Simulation summary

At the HSE06 on r2SCAN geometries level, an In atom (bonded to 5 O; 3.32 Å from the defect) at an O vacancy with one H 2.9 Å away (charge -1; as H on metal; the missing O was bonded to 1 In, 1 Ga and 2 Zn; the metals nearest to the vacant site are Ga at 1.7 Å, In at 1.9 Å, Zn at 2.2 Å, Zn at 2.3 Å and In at 3.6 Å) in amorphous In-Ga-Zn oxide (In:Ga:Zn = 3:2:1) (remark: such values missed their lab check, which had only other elements; a learned potential made the glass; it may ionize in a larger cell; metals trap two of the electrons, and in HSE06 such forms are almost never as stable as charge +1) shows a C_Q(¹¹⁵In) of -170 MHz.
According to r2SCAN+rVV10, isolated Sn(ads) at step B (triangular microfacet) of Ag(111) (remark: this method missed its lab check on metal adatoms; the adatom is metastable, as it's lower once it enters or rearranges the surface) has an adsorption energy of the adatom attached to the step from the lower terrace, free-atom reference (negative = bound) of -3.878 eV.
According to PBEsol on r2SCAN+rVV10 geometries, a free-standing fluorite (Fm-3m) CeO₂(110) slab with 8 cation layers (pristine surfaces, ε_biaxial = +2%) (remark: not checked against measurements) has a specific surface energy (mean of both faces, relative to the equally strained crystal) of 1.16 J/m², an energy relative to the bulk cubic (fluorite, Fm-3m) phase without strain of 432.0 meV per cation, an energy of the equally strained crystal that it was cut from relative to the bulk cubic (fluorite, Fm-3m) phase without strain of 41.0 meV per cation and a magnitude of the vacuum potential step across the slab of 0.00 eV.
At the r2SCAN ΔSCF on r2SCAN+rVV10 geometries level, an O atom (in Cl2OV; bonded to V) of the adsorbed product of the step Si-H* + VOCl3 → Si-VOCl2* + HCl on Si(100)-(2×1) with the dangling bond of every dimer atom saturated by one H (adsorbed at an areal density of 0.85/nm²) (remark: not checked against measurements; the product may have lower forms; less sure, as electrons probably drifted into a level that the hole pulls down) shows a ΔBE(O 1s) vs. O bonded to V in VOCl₃(g) of -3.15 eV and a final-state term of ΔBE(O 1s) vs. gas-phase VOCl₃ (reference O bonded to V) of -2.33 eV.
According to r²SCAN, Pca2₁ HfO₂ with 12.5% La on cation sites and compensating vacancies on 3.12% of O sites, dopants filling adjacent cation planes perpendicular to the b axis in turn (shift-across path via Pbcm (O crosses the cation planes), homogeneous reversal, Hf₂₈La₄O₆₂ cell, zero stress) (remark: not checked against measurements; includes an atom's hop to another site) has a polarization reversal barrier of 141.5 meV per formula unit, a total energy change on polarization reversal with the dopant configuration frozen of 10.3 meV per formula unit and a c-axis spontaneous polarization, half the polarization change on switching of 67.0 μC/cm².
According to RPBE//rev-vdW-DF2, Ru(CH2CHCH2)2(cod) adsorbed on Ru(0001) precovered with 10.1 H per nm² (1.59 nm² cell, cod: 1,5-cyclooctadiene) (remark: the same calculation in rev-vdW-DF2 missed its lab check on clean surfaces; the search may have missed a lower arrangement of the layer) has an E_ad (negative = bound) of 0.57 eV.
According to LAK on r2SCAN geometries, a Ga atom (bonded to 4 O; 3.59 Å from the defect) at an O vacancy holding one H (charge -1; as H on metal; the missing O was bonded to 3 Ga; nearest metals Ga at 1.8 Å, Ga at 1.8 Å, Ga at 1.9 Å, Zn at 3.6 Å and Ga at 3.6 Å) in amorphous ternary oxide containing gallium and zinc in a mole ratio of 5 to 1 (remark: such values missed their lab check; a learned potential made the glass; metals trap two of the electrons) has a C_Q(⁷¹Ga) of 9.6 MHz.
At the r²SCAN level, an H atom (neighbours Zn at 1.82 Å (which has 4 O), In at 1.93 Å (4 O); nearest O at 2.53 and 2.54 Å) at an O vacancy with one H 2.2 Å away (charge -1; as H on metal; the missing O was bonded to 1 In, 1 Ga and 2 Zn; the metals nearest to the vacant site are Ga at 1.7 Å, Zn at 1.8 Å, Zn at 2.3 Å, In at 2.4 Å and Zn at 2.9 Å) in melt-quenched amorphous InGaZnO₄ (quench rate 3 K/ps) (remark: such values missed their lab check, which had only other elements; a learned potential made the glass; metals trap two of the electrons, and in HSE06 such forms are almost never as stable as charge +1) shows a ²H quadrupole coupling constant C_Q of -0.030 MHz and a quadrupole asymmetry parameter η of 0.82.
According to BEEF-vdW on rescaled rev-vdW-DF2 geometries, outward diffusion of H at the TiN(100) surface (1.4 H atoms/nm², from its most stable site 2.15 to 4.3 Å deep to that up to 2.15 Å deep) (remark: not checked against measurements) has an overall activation energy (no ZPE) of 0.64 eV.
According to harmonic transition-state theory on r2SCAN+rVV10//rev-vdW-DF2, AlH* → Al* + H* on RuAl(110) (Al/Ru termination) (remark: the same calculation in rev-vdW-DF2 missed its lab check on barriers; the slab's lower magnetic state isn't used) has a log10 of the site-normalized backward rate constant in s⁻¹ at unit coverages, 300 °C of 11.0.
According to ωB97M-V//r2SCAN+rVV10, the ligand transfer F* + Ga(CH3)3 → CH3* + GaF(CH3)2, which hands CH3 to a top Zr atom (originally bonded to 6 F) on β-ZrF4(100) (1.54 nm² cell) (remark: not checked against measurements) has an E_ads before reaction (negative = bound) of -0.87 eV, a reaction energy from the separated reactants to the separated products of 1.03 eV, a reaction energy with products still adsorbed, relative to the separated reactants of -0.98 eV and a ΔE_des of the gaseous product of 2.01 eV.
At the harmonic transition-state theory on optB88-vdW//rev-vdW-DF2 level, the reaction (CH₃)₂NNH₂* → CH₃N(CH₂)NH₂* + H* on Ir(111) precovered with 1.9 hfac per nm² (1.61 nm² cell, hfac: hexafluoroacetylacetonate) (remark: the same calculation in rev-vdW-DF2 missed its lab check on clean surfaces' barriers; any barrier to entering the layer is left out; may be too fast, as any rise to the separated fragments isn't counted) shows a log10 of the reactive sticking coefficient at 300 °C, neglecting site blocking by the layer of 0.0.
According to HSE06 ΔSCF on r2SCAN+rVV10 geometries, a surface Zn atom (bonded to 4 O; 1.3 Å below the adsorbate-free surface's top heavy atom; one of 3 alike) beside reacted HCOOH (split into OH (on Zn) and CHO (on O and Zn)) on hydroxylated wurtzite ZnO(0001) (5.6 bridging OH/nm²) (adsorbed at an areal density of 0.92/nm²) (remark: the slab has an unscreened polarization field; the slab's own field lowers the top's lines by roughly 0.2 eV against the substrate's; other products may be lower) has an E_B(Zn 2p3/2) − E_B(substrate Zn 2p3/2) of 0.51 eV.
At the r2SCAN+rVV10 level, the band of the bend of OH bonded to two Al and Ru (mixed with the bend of OH bonded to two Al; the highest in wavenumber of 3 such; one mode per cell) at the reacting site after the step O-H* + Ru(EtCp)2 → O-Ru(EtCp)* + EtCpH on hydroxylated α-Al₂O₃(0001) (15.3 bridging OH/nm²) (computational cell 1.4 nm² in area) (remark: the product may have lower forms) shows a share of the assigned vibration in the band of 58 %.
At the DD-PBE0 on HSE06 geometries level, a C vacancy paired with P substituting for Si (VC–PSi) in 3C-carborundum [No. 216] (3C polytype, charge 0, spin 1/2, about Cs symmetry, nucleus: Si with 4 C at 1.88 to 1.89 Å, 3.05 Å from the atom with the most spin, mean of 2 alike) (remark: the isotropic part lacks core polarization) shows a ²⁹Si Fermi contact term of -15.2 MHz and a b(²⁹Si) (A∥ = a + 2b) of -1.26 MHz.
According to HSE, substitutional defect W_Se in an unsupported 2H-MoSe₂ sheet one monolayer thick (remark: such values missed their lab check) has a charge-state transition level (0/-1) referenced to the VBM of 1.45 eV, a charge-state transition level (0/-1) under the CBM of 0.53 eV and an ε(0/-1) − E_vac of -4.28 eV.